H12Si108 model of a-Si:H with 10% H, reaction Si-Si + H2O → Si-OH + H-Si of one molecule with one Si-Si bond, at one 2.43 Å bond picked for a low transition state and for a low product, with the attacked Si bonded to 4 Si, and the leaving Si to 4 Si at angles of 62°, 91° and 119° to the bond
functional: transition-state theory on r2SCAN+rVV10
remark: not checked against measurements; a learned potential made the glass; the highest of 2 saddles; no tunnelling or back reaction
log10 prefactor (s⁻¹, incl. ZPE term, 25 °C): 12.0
base-10 logarithm of the unimolecular rate constant in s⁻¹ for reaction of the pre-reactive complex at 400 °C: 7.8
log10 prefactor (s⁻¹, incl. ZPE term, 400 °C): 11.9
base-10 logarithm of the unimolecular rate constant in s⁻¹ for reaction of the pre-reactive complex at 900 °C: 9.5
log10 prefactor (s⁻¹, incl. ZPE term, 900 °C): 11.8

zinc-blende BP in F-43m, Sb on B's site, charge +2, no free-carrier scattering, 1e20 defects/cm³
functional: HSE06 (partly with r2SCAN force constants) + T-matrix and Boltzmann transport
remark: the same calculation in r2SCAN missed its lab check on dopants that give free carriers; from a small supercell, whose images affect the defect strongly
decrease in the lattice contribution to the thermal conductivity at room temperature: 72 %
defect-induced thermal resistivity at room temperature: 4.9 m K/kW

organosilicate glass (SiCOH) with one methyl group to each Si (modelled as Si22C22O33H66), one NH3 molecule, at one cell's lowest site, centred 2.46 Å from the nearest atom of the undisturbed glass, closest contact H to O 2.27 Å, at rest
functional: r2SCAN+rVV10
remark: the glass is a bond-switching model
QTAIM charge of the molecule: -0.01 e
max. bond length (molecule): 1.021 Å
maximum displacement magnitude among the glass matrix atoms: 0.56 Å
glass strain energy: 0.03 eV

monoclinic ZnGaInO4 in P2/m, iridium atom occupying a gallium lattice site (Ir_Ga), Ga and Zn ordered in rows, charge +1, spin 1/2, about Cs symmetry, nucleus: O with 1 Ir at 2.01 Å and 3 In at 2.21 to 2.29 Å, 2.01 Å from the atom with the most spin
functional: DD-PBE0 on HSE06 geometries
¹⁷O isotropic hyperfine coupling constant: -1.11 MHz
anisotropic part b of the ¹⁷O hyperfine interaction (A∥ = a_iso + 2b): -1.48 MHz
¹⁷O nuclear quadrupole coupling e²Qq/h: -4.41 MHz
spin-up minus spin-down electron count in the atom's Voronoi cell: 0.008 electrons

amorphous HfO2 with 6.7 OH per nm², Al atom (bonded to 3 Cl, and to O of the surface) of intact adsorbed AlCl3, coverage 0.84 per nm²
functional: r2SCAN on r2SCAN+rVV10 geometries
remark: one small patch, and a learned potential made the glass; a bond of the surface opens
Q_Bader of Al (ground state): 2.41 e
net Bader charge of the core-ionized aluminum atom, core-hole charge included: 2.65 e
Bader electron gain ΔN of the adsorbate in response to core ionization (overestimates the transferred charge): 0.21

bare W(110), reaction HfCpCl3 → C5H4Cl3Hf* + H* (by C-H scission; HfCpCl3 = trichloro(cyclopentadienyl)hafnium) at a full inhibitor layer of bis(dimethylamino)dimethylsilane (bound by SiMe2(NMe2)2 → SiC4H12N* + C2H6N*; 1.3 per nm²), 1.48 nm² cell, gas at 10 Pa
functional: transition-state theory on r2SCAN+rVV10
remark: not checked against measurements; the inhibitors move aside, over an unknown barrier; with estimated vibrations
Arrhenius activation energy for reaction from the adsorbed state (250 °C): 1.34 eV
log10 A (s⁻¹), reaction from the adsorbed state, 250 °C: 12.2
log10[k(250 °C)/s⁻¹] for the adsorbed precursor state reacting: -0.7
log10 of the backward rate constant (s⁻¹) at 250 °C: 4.0
log10 of the reaction probability per surface collision at 250 °C: -14.0

gaseous ZrCl2(OEt)⁻, singlet, anion of: dichloro(ethoxo)zirconium
functional: B2GP-PLYP-D3(BJ)//ωB97X-D3(BJ)
S–T gap E_triplet − E_singlet (without ZPVE): 0.33 eV

alpha-Al2O3, bromine atom occupying an oxygen lattice site (Br_O), spin magnetic moments of 0 and 1 μB in charge states +5 and +4, respectively
functional: r²SCAN
remark: it has rearranged away from the named sites; one charge is never the lowest (negative U); an unsure charge correction; such values missed their lab check
Franck–Condon shift dFC in charge state +5, from the geometry of charge state +4: 1.72 eV
dimensionless Huang–Rhys coupling constant S for the defect relaxing in charge state +5 from its charge +4 geometry: 36
ħΩ (charge +5, +5/+4 configuration coordinate): 41 meV
Franck–Condon shift dFC in charge state +4, from the geometry of charge state +5: 2.09 eV
dimensionless Huang–Rhys coupling constant S for the defect relaxing in charge state +4 from its charge +5 geometry: 56
ħΩ (charge +4, +5/+4 configuration coordinate): 32 meV

amorphous phase of Si4O5N2, reaction Si-O + H2O → Si-OH + H-O of one molecule with one Si-O bond, at one 1.67 Å bond picked for a low product, with the attacked Si bonded to 3 O and 1 N, and the leaving O to 2 Si at an angle of 91° to the bond, in the product
functional: r2SCAN+rVV10
remark: a learned potential made the glass
Bader charge on the attacked Si atom: 3.23 e
partial charge (Bader) on the leaving O: -1.46 e
Bader charge on the O atom of the molecule: -1.46 e
Bader charge on the transferred H atom: 0.65 e

Gd/Nb co-substituted Pca2₁ HfO2 (Gd on 6.25% of cation sites, Nb on 6.25% of cation sites), mechanically free, single Hf28Gd2Nb2O64 SQS, monodomain, long axis as 1, polarization as 3, sign of P taken from the fluorite reference
functional: HSE
remark: not checked against measurements
d33: -1.7 pm/V
d31: -5.2 pm/V
d32: -1.6 pm/V
d15: -4.0 pm/V
d24: 6.5 pm/V
clamped-film piezoelectric coefficient d33,f along c: -3.53 pm/V

otherwise H-covered Si(001)-2×1, band of the C-C stretch of CH bonded to C and Si (one mode per cell) at the reacting site after the step C2H2(g) → C2H2* (at the two atoms of one dimer (bare Si and bare Si)), 2.4 nm² cell
functional: rev-vdW-DF2
remark: the product may have lower forms
average bond length for the stretching mode: 1.358 Å

MgF2(110) slab, reaction Mg* + F* + SiCl4(g) → MgCl* + SiFCl3(g) at a top Mg atom (originally bonded to 5 F), cell area 1.58 nm²
functional: ωB97M-V//r2SCAN+rVV10
remark: not checked against measurements; a state may be metastable
ligand-uptake reaction energy: 0.30 eV

SnO2 (P42/mnm) with Sb on 6.25% of the Sn sites (1.7×10²¹ cm⁻³), periodic array of neutral dopants, at the undoped r2SCAN lattice, no spin-orbit coupling
functional: TASK on r2SCAN geometries
remark: the same calculation in HSE06 missed its lab check
shift of the absorption onset to higher energy on filling the rigid bands of the undoped host with as many electrons: 1.736 eV
m*_opt (undoped host, rigid bands, same electron concentration): 0.458 m_e
unscreened ħω_p (undoped host, rigid bands, same electron concentration): 2.28 eV

F2 on 4H-polytype SiC(0001) whose top Si atoms each carry one OH, intact molecule, surface coverage 1.02 nm^-2
functional: ωB97M-V//r2SCAN+rVV10
remark: not checked against measurements; an idealized termination; at best metastable, as a reacted form is lower in r2SCAN+rVV10
adsorption energy, defined as E(adsorbate/surface) − E(surface) − E(free adsorbate): -0.06 eV

Σ13 (320)[001] symmetric tilt grain boundary in rutile TiO2
functional: HSE
remark: not checked against measurements; may depend on the cell's size
work of separation: 0.36 J/m^2

gas-phase dissociative ionization e⁻ + HfMeF2 → HfF2⁺ + CH3 + 2 e⁻
functional: PBE0-D3(BJ)//ωB97X-D3(BJ)
remark: not checked against measurements
0 K thermochemical threshold energy: 10.68 eV

clean C54-TiSi2(001) slab, surface Ti atom (bonded to 8 Si, and to N of the adsorbate; 0.1 Å above the adsorbate-free surface's top heavy atom; one of 2 alike) beside intact adsorbed Hf(NMe2)4, areal coverage of 0.64 per square nanometer
functional: r2SCAN on r2SCAN+rVV10 geometries
remark: the thin slab distorts; the surface is metastable, as it has a lower form
Q_Bader of Ti (ground state): 1.41 e
net Bader charge of the core-ionized titanium atom, core-hole charge included: 1.00 e

isolated neutral Sc–Au atom pair, spin treatment: unrestricted, state: lowest found
functional: scalar-relativistic r2SCAN
net number of unpaired electrons at 1.3 Å: 2
net number of unpaired electrons at 1.4 Å: 2
net number of unpaired electrons at 1.5 Å: 2
net number of unpaired electrons at 1.6 Å: 2
net number of unpaired electrons at 1.8 Å: 2
net number of unpaired electrons at 2 Å: 2

NbCl5 on Si0.5Ge0.5(100)-(2×1):H, one H on every dimer atom, intact molecule, surface coverage 0.82 nm^-2
functional: HSE06-D3//r2SCAN+rVV10
remark: not checked against measurements; one random arrangement of the alloy
adsorption energy, defined as E(adsorbate/surface) − E(surface) − E(free adsorbate): -1.02 eV

(OH + H)/AlN(10-10) (one Al-OH bond per top Al, one N-H bond per top N), surface O atom (bonded to H and Al, and to Hf of the adsorbate; donating an H bond to O; level with the adsorbate-free surface's top heavy atom) beside the adsorbed product of the step O-H* + HfCl4 → O-HfCl3* + HCl, areal coverage of 1.08 per square nanometer
functional: PBEsol ΔSCF on r2SCAN+rVV10 geometries
remark: its lab check passed, but had no case like this; the surface is metastable, as it has a lower form; the product may have lower forms
O 1s XPS binding energy referred to the vacuum level of the surface before adsorption and calibrated to a single measured peak: 537.03 eV

disordered RuO2 layer on Ru(0001), with 3.8 OH per nm² (a model of ruthenium's native oxide), reaction Ru(tmm)(CO)3 → Ru(tmm)(CO)2* + CO (Ru(tmm)(CO)3 = tricarbonyl(trimethylenemethane)ruthenium) at a full inhibitor layer of acetic acid (bound by AcOH + OH* → C2H3O2* + H2O; 3.8 per nm²), less one molecule per cell,, 1.57 nm² cell, gas at 10 Pa
functional: transition-state theory on rev-vdW-DF2//r2SCAN+rVV10
remark: not checked against measurements; from a constrained structure, not a true saddle; its electronic state is in doubt; one patch of a glass that a learned potential made; the reference layer relaxed to a lower form; the true top may be higher; with estimated vibrations
Arrhenius activation energy for reaction from the adsorbed state (250 °C): 1.48 eV
log10[k(250 °C)/s⁻¹] for the adsorbed precursor state reacting: -1.8
log10 of the reaction probability per surface collision at 250 °C: -14.7

isolated neutral C–Co atom pair, lowest-energy state found, with respect to the isolated atoms
functional: scalar-relativistic Hartree-Fock
remark: not checked against measurements
E_int at R = 0.35 Å: 920.3 eV
E_int at R = 0.4 Å: 659.2 eV
E_int at R = 0.45 Å: 478.9 eV
E_int at R = 0.5 Å: 348.4 eV
E_int at R = 0.6 Å: 183.5 eV
E_int at R = 0.7 Å: 96.65 eV

the reaction HCOOH* → CHOH* + O* on Ru(0001)
functional: rev-vdW-DF2
remark: this method missed its lab check
activation energy from the adsorbed reactant: 0.59 eV
ETS relative to the gas-phase reactant: -0.25 eV

alpha-quartz SiO2 in P3221, interstitial hydrogen (H_i), minimum-energy configuration at every charge state
functional: HSE
remark: it may have changed its form; not checked against measurements
formation energy at +2% (001) biaxial strain relative to the unstrained crystal, charge state -1, Fermi level at the valence band maximum: -195 meV

isolated neutral Ag–I atom pair, lowest-energy state found, with respect to the isolated atoms
functional: scalar-relativistic r2SCAN
remark: not checked against measurements
E_int at R = 0.35 Å: 9223.7 eV
E_int at R = 0.4 Å: 6408.1 eV
E_int at R = 0.45 Å: 4650.4 eV
E_int at R = 0.5 Å: 3456.9 eV
E_int at R = 0.6 Å: 1962.4 eV
E_int at R = 0.7 Å: 1138.4 eV

rutile GeO2 in P42/mnm, In on Ge's site
functional: HSE
remark: not checked against measurements
zero-phonon line for electron capture in charge state 0: 3.58 eV
reorganization energy for electron capture by the q = 0 defect: 1.23 eV
⟨ħω⟩ (e⁻ capture, initial q = 0): 62 meV
Huang–Rhys factor (lower bound) for electron capture in the 0 charge state: 19.7
configuration-coordinate crossing-point barrier for electron capture by the 0 charge state: 1.13 eV
free-to-bound emission peak (radiative electron capture, initial q = 0): 2.35 eV

one Ag atom on free-standing monolayer 1T-PtS2 with one S vacancy in the upper face, at the transition state for passing through
functional: r2SCAN+rVV10
height relative to the layer mid-plane (negative below): -0.74 Å
Bader partial charge of silver: 0.44 e
local magnetic moment on the Ag atom from Hirshfeld partitioning: 0.04 Bohr magnetons
net spin moment: 1 Bohr magnetons
shortest Ag–S interatomic distance: 2.34 Å
shortest Ag–Pt interatomic distance: 2.66 Å

cubic TaC in Fm-3m, coherent twin boundary through the cations on (111)
functional: PBEsol on r2SCAN geometries
remark: not checked against measurements
fault energy per unit area: 202 mJ/m²

Ti-N scission by H2SO4 at an oxidized Ti nitride surface (aqueous, cluster model Ti(OH)3-NHTi(OH)3), explicit solvation by 3 extra waters, 1 molar etchant in preassociated form, bond from metal to entering group formed first
functional: LC-ωPBE-D3(BJ)/SMD//B3LYP-D4
remark: this method missed its lab check; rough, as its top isn't a saddle; the metal has fewer neighbors than in many solids, so may react far more easily than its film; the metal may hold too few waters; ωB97M-V's barriers on metals are below measured ones; forms with a further bridge, which can be much lower, were left out
activation free energy at 25 °C (largest rise from the reactants or any earlier minimum): 43.6 kJ mol⁻¹
log10 k (Eyring, per bond, k in s⁻¹, 25 °C, 1 M preassociated etchant): 5.2

monoclinic VCl2 in C2/m
functional: rev-vdW-DF2
remark: open d shells are described poorly without a U; only collinear orders in a small cell were searched
M_tot per f.u.: 0.00 Bohr magnetons
maximum atomic magnetic moment μ_max: 2.50 Bohr magnetons

electron-impact ion-pair formation from gas-phase AlFCl2 giving AlFCl⁺ and Cl⁻
functional: PBE0-D3(BJ)//ωB97X-D3(BJ)
remark: not checked against measurements
0 K thermochemical threshold energy: 9.63 eV

bare RuAl (110) substrate, surface Ru atom (bonded to H, 6 Al and 4 Ru, and to As of the adsorbate; 0.1 Å above the adsorbate-free surface's top heavy atom; one of 2 alike) beside reacted AsH3 (split into AsH (on Al and Ru) and 2 × H (on Ru)), areal coverage of 1.00 per square nanometer
functional: r2SCAN on r2SCAN+rVV10 geometries
remark: other products may be lower
Q_Bader of Ru (ground state): -1.46 e
net Bader charge of the core-ionized ruthenium atom, core-hole charge included: -1.37 e